DFT results

| formula | space group | system | method | remark | result |
|---|---|---|---|---|---|
| MoFe4 | P-1 | - | PBEsol+DMFT | - | largest lasting moment of a d shell in the paramagnet 1.687 μB; largest instantaneous moment of a d shell 2.304 μB |
| ScPdGa (10-10) surface | P-62m, hexagonal | thickness t = 18.9 Å | WC | - | work function 3.46 eV |
| W3Ru | Pm-3n, cubic | substitutional zirconium on the tungsten site (Zr_W), 1 out of 24 | LDA | - | density of states within about 0.4 eV of the Fermi level 0.961 states/eV per atom |
| Mg12AuIn3 | P4/mmm, tetragonal | substitutional thallium on the indium site (Tl_In) (site 1 of 2), 1 out of 6 | WC | doubtful: it includes the strain energy of another functional's geometry | substitution energy 0.13 eV |
| Ni3Sn2 (10-11) surface | R-3m, rhombohedral | thickness t = 8.8 Å | r2SCAN+rVV10 | doubtful: it includes the strain energy of another functional's geometry | surface energy 1.47 J/m2 |
| CrMoCN (11-20) surface | P-3m1, trigonal | thickness t = 5.5 Å | PBEsol | - | net moment 0.17 μB/atom |
| Mo4NiCuAl10 | Pmmm, orthorhombic | - | SCAN+rVV10 | - | density of states within about 0.4 eV of the Fermi level 0.406 states/eV per atom |
| Fe10Si | C2/m | (100) surface, 14.9 Å film | r2SCAN | - | calculated band gap 0.00 eV |
| NbSi3C4 | Pm, monoclinic | substitutional phosphorus on the carbon site (P_C) (site 1 of 8), 1 out of 16 | HSE06 | doubtful: it includes the strain energy of another functional's geometry | substitution energy 1.38 eV |
| Sc4IrPt2Zn | R-3m, rhombohedral | substitutional lanthanum on the scandium site (La_Sc) (8-fold site), 1 out of 16 | optPBE-vdW | - | substitution energy 1.07 eV |
| ZrAu2Ga (110) surface | Fm-3m, cubic | thickness t = 4.6 Å | HSE06 | doubtful: it includes the strain energy of another functional's geometry | surface energy 1.08 J/m2 |
| Ti4TaAl5 | P4/mmm, tetragonal | - | SevenNet-l3i5 (machine-learned potential) | - | lowest optical phonon at the zone centre (negative if imaginary) 48.11 cm⁻¹ |
| YScPd4Sn2 | R-3m, rhombohedral | - | PBEsol | - | density of states within about 0.2 eV of the Fermi level 0.499 states/eV per atom; shear modulus (Hill average) 32.33 GPa; Young's modulus (Hill average) 89.22 GPa; elastic constant C11 200.9 GPa; elastic constant C12 108.6 GPa; elastic constant C13 97.30 GPa |
| La5SiTe4 | I4/m | Y substituting for La (next to 2 Si and 4 Te), 1 in 20 | PBEsol | - | density of states within about 0.4 eV of the Fermi level 0.550 states/eV per atom |
| Hf3ZrS8 | Cm, monoclinic | - | HSE06+D3(BJ) | - | calculated band gap 1.80 eV |
| CaCu4In | F-43m | neutral Ca-on-In antisite, 24-atom cell | HSE12 | - | density of states within about 0.4 eV of the Fermi level 0.269 states/eV per atom |
| HAlSO5 | C2/c | Ga substituting for Al, 1 in 4 | DD-RSH-CAM | - | calculated widest gap near the Fermi level 10.53 eV; calculated gap between filled and empty levels 10.53 eV |
| HgAsP | R3m | (11-20) surface, 3.5 Å film | r2SCAN | - | work function 4.41 eV |
| Pd6Au5In (001) surface | Immm, orthorhombic | thickness t = 12.5 Å | HSE06 | - | calculated band gap 0.00 eV |
| D019 Fe3Ga | - | substitutional cobalt on the gallium site (Co_Ga), 1 out of 6 | HSE06 | - | density of states within about 0.4 eV of the Fermi level 0.340 states/eV per atom; spin polarisation near the Fermi level -34.39 %; net spin moment of the cell 54.48 μB; largest spin moment on one atom 3.166 μB |
| BaAl2S4 | - | (100)-oriented film, ~8 Å thick, indexed on the ordered crystal's axes, outermost S replaced by Te | vdW-DF-cx | - | calculated smallest direct gap 2.596 eV |
| SrCa2NSb | P4/mmm, tetragonal | - | PET-OMat-S (machine-learned potential) | - | elastic constant C44 40.04 GPa; Poisson's ratio (Hill average) 0.171; longitudinal speed of sound in a polycrystal 5.245 km/s; transverse speed of sound in a polycrystal 3.303 km/s; elastic Debye temperature 370.4 K |
| AgPtAu2Al4 | P21, monoclinic | - | PET-OMat-S (machine-learned potential) | - | shear modulus (Hill average) 35.28 GPa; Young's modulus (Hill average) 95.17 GPa; highest zone-centre vibration of the computed cell 332.0 cm⁻¹; Poisson's ratio (Hill average) 0.349; longitudinal speed of sound in a polycrystal 3.950 km/s; transverse speed of sound in a polycrystal 1.903 km/s |
| GdTaO4 | P2/c, monoclinic | substitutional scandium on the gadolinium site (Sc_Gd), 1 out of 4 | HSE06 | - | calculated widest gap near the Fermi level 5.642 eV; calculated gap between filled and empty levels 5.642 eV; net spin moment of the cell 21 μB; largest spin moment on one atom 6.842 μB |
| MgPd7As2Te2 | I4/mmm, tetragonal | neutral tellurium-on-palladium antisite defect (Te_Pd) (6-fold site), 24-atom supercell | r2SCAN | - | density of states within about 0.4 eV of the Fermi level 0.381 states/eV per atom |
| RhCo3 | Pm-3m, cubic | - | PBEsol+SOC | - | density of states within about 0.2 eV of the Fermi level 1.414 states/eV per atom; largest spin moment on one atom 1.631 μB; largest orbital moment on one atom, in size 0.075 μB |
| CaLaCo4Ge4 (101) surface | P4/mmm, tetragonal | thickness t = 7.4 Å | PET-OMat-S (machine-learned potential) | - | surface energy 1.30 J/m2 |
| MgIr4 | I4/m, tetragonal | - | r2SCAN | - | density of states within about 0.2 eV of the Fermi level 0.615 states/eV per atom |
| MnCo (100) surface | Pmma, orthorhombic | thickness t = 7.8 Å | r2SCAN | - | density of states within about 0.2 eV of the Fermi level 1.350 states/eV per atom |
| KNa2Ag3P2 | R-3m, rhombohedral | neutral sodium-on-potassium antisite defect (Na_K), 32-atom supercell | HISS | - | calculated widest gap near the Fermi level 1.053 eV; calculated gap between filled and empty levels 1.053 eV |
| Pd4NiAlP | P4/mmm, tetragonal | substitutional copper on the palladium site (Cu_Pd), 1 out of 16 | r2SCAN | - | lattice constant a 3.874 Å; lattice constant c 6.505 Å; mean distance from the doped site to its 11 nearest neighbours 2.623 Å; change in volume per atom -0.620 % |
| orthorhombic SiS2 | - | substitutional magnesium on the silicon site (Mg_Si), 1 out of 12 | HSE06+D3(BJ) | - | calculated widest gap near the Fermi level 3.129 eV; calculated gap between filled and empty levels 0.430 eV; net spin moment of the cell 2 μB; largest spin moment on one atom 0.246 μB |